Na3Sr2EuSb2As (Amm2) / r2SCAN+rVV10 / magnitude of m<sub>s</sub>(Eu) with SOC: 6.88 μ_B / spin contribution to the total magnetic moment with SOC: 6.98 μB per formula unit
CuNiSnS<sub>4</sub> (#74) / r2SCAN meta-GGA / magnitude of m<sub>s</sub>(Ni) with SOC: 1.00 μ_B / spin contribution to the total magnetic moment with SOC: 1.00 μB per formula unit
Cs<sub>4</sub>ThNp<sub>3</sub>Se<sub>8</sub> (#166) / r2SCAN+rVV10 / magnitude of m<sub>s</sub>(Np) with SOC: 3.65 μ_B / spin contribution to the total magnetic moment with SOC: 12.49 μB per formula unit
La₂N₆PuSr₃ (C2/m) / r2SCAN meta-GGA / magnitude of m<sub>s</sub>(Pu) with SOC: 2.19 μ_B / magnitude of m<sub>s</sub>(N) with SOC: 0.10 μ_B / spin contribution to the total magnetic moment with SOC: 1.89 μB per formula unit
Eu<sub>2</sub>BiS<sub>4</sub> (#62) / r2SCAN meta-GGA / magnitude of m<sub>s</sub>(Eu) with SOC: 6.50 μ_B / spin contribution to the total magnetic moment with SOC: 12.95 μB per formula unit
Cs<sub>2</sub>AmS<sub>3</sub> (#12) / r2SCAN+rVV10 / magnitude of m<sub>s</sub>(Am) with SOC: 5.30 μ_B / magnitude of m<sub>s</sub>(S) with SOC: 0.21 μ_B
MnPt<sub>2</sub>Cu<sub>3</sub> (#70) / r2SCAN meta-GGA / magnitude of m<sub>s</sub>(Mn) with SOC: 3.87 μ_B
Gd<sub>7</sub>RuI<sub>12</sub> (#148) / r2SCAN+rVV10 / magnitude of m<sub>s</sub>(Ru) with SOC: 0.43 μ_B
FeTe<sub>2</sub>O<sub>5</sub>Cl (#14) / r2SCAN+U+rVV10 / magnitude of m<sub>s</sub>(Fe) with SOC: 3.93 μ_B
RbSnMoF<sub>6</sub> (#74) / r2SCAN+U / magnitude of m<sub>s</sub>(Mo) with SOC: 1.72 μ_B
Pb<sub>2</sub>Cu<sub>2</sub>Cl<sub>7</sub> (#12) / r2SCAN+U+rVV10 / magnitude of m<sub>s</sub>(Cu) with SOC: 0.32 μ_B
K₃Mg₂S₆U (C2/m) / r2SCAN meta-GGA / magnitude of m<sub>s</sub>(U) with SOC: 1.10 μ_B / spin contribution to the total magnetic moment with SOC: 0.93 μB per formula unit
BiMnS<sub>2</sub>Cl (#62) / r2SCAN meta-GGA / magnitude of m<sub>s</sub>(Mn) with SOC: 4.34 μ_B
K<sub>4</sub>YNp<sub>3</sub>S<sub>8</sub> (#166) / r2SCAN+rVV10 / magnitude of m<sub>s</sub>(Np) with SOC: 3.51 μ_B / spin contribution to the total magnetic moment with SOC: 11.63 μB per formula unit
V<sub>3</sub>CrPt<sub>12</sub> (#123) / r2SCAN meta-GGA / magnitude of m<sub>s</sub>(V) with SOC: 1.55 μ_B / magnitude of m<sub>s</sub>(Cr) with SOC: 3.28 μ_B / magnitude of m<sub>s</sub>(Pt) with SOC: 0.12 μ_B / spin contribution to the total magnetic moment with SOC: 6.87 μB per formula unit
WCoSi (#62) / r2SCAN meta-GGA / magnitude of m<sub>s</sub>(Co) with SOC: 0.37 μ_B
VPtGa (P21/m) / r2SCAN meta-GGA / magnitude of m<sub>s</sub>(V) with SOC: 1.32 μ_B
Rb3PuNb2O8 (P-3m1) / r2SCAN meta-GGA / magnitude of m<sub>s</sub>(Pu) with SOC: 4.23 μ_B / spin contribution to the total magnetic moment with SOC: 4.86 μB per formula unit
Ta<sub>4</sub>Fe<sub>3</sub> (#191) / r2SCAN meta-GGA / magnitude of m<sub>s</sub>(Ta) with SOC: 0.19 μ_B / magnitude of m<sub>s</sub>(Fe) with SOC: 2.08 μ_B / spin contribution to the total magnetic moment with SOC: 4.68 μB per formula unit
VPd<sub>4</sub>Au<sub>3</sub> (#139) / r2SCAN meta-GGA / magnitude of m<sub>s</sub>(V) with SOC: 1.81 μ_B
CaMn<sub>4</sub>Sb<sub>12</sub> (#204) / r2SCAN meta-GGA / magnitude of m<sub>s</sub>(Mn) with SOC: 3.62 μ_B
Ba<sub>2</sub>CaSbO<sub>6</sub> (#148) / r2SCAN meta-GGA / magnitude of m<sub>s</sub>(O) with SOC: 0.16 μ_B / spin contribution to the total magnetic moment with SOC: 1.00 μB per formula unit
CsAmNb<sub>2</sub>O<sub>7</sub> (#26) / r2SCAN meta-GGA / magnitude of m<sub>s</sub>(Am) with SOC: 5.22 μ_B / spin contribution to the total magnetic moment with SOC: 5.83 μB per formula unit
Pb<sub>2</sub>NiPdO<sub>6</sub> (#146) / r2SCAN+U / magnitude of m<sub>s</sub>(Ni) with SOC: 1.65 μ_B